Task: estimate the r²SCAN molecular dynamics result for the recoil ejection of Cu from the surface of initially clean Cu(111) surface with F at a coverage of 1.5 × 10¹⁴ cm⁻² (kick along the outward normal to the Cu atom, which has 9 Cu-Cu and 1 Cu-F bonds to the surface and lies 1.40 Å below the highest atom, 0.66 nm² cell at 0 K, one trajectory after a recoil of 5.706 eV) (remark: may be off, as the trajectory didn't conserve energy well).
Answer: magnetic moment from the spin density inside the Cu's atomic spheres at a simulation time of 13.99 fs 0.00 μ_B, magnetic moment from the spin density inside the Cu's atomic spheres at a simulation time of 25.69 fs 0.00 μ_B, magnetic moment from the spin density inside the Cu's atomic spheres at a simulation time of 40.74 fs 0.00 μ_B, magnetic moment from the spin density inside the Cu's atomic spheres at a simulation time of 57.29 fs 0.00 μ_B, magnetic moment from the spin density inside the Cu's atomic spheres at a simulation time of 76.2 fs 0.00 μ_B and magnetic moment from the spin density inside the Cu's atomic spheres at a simulation time of 95.81 fs 0.00 μ_B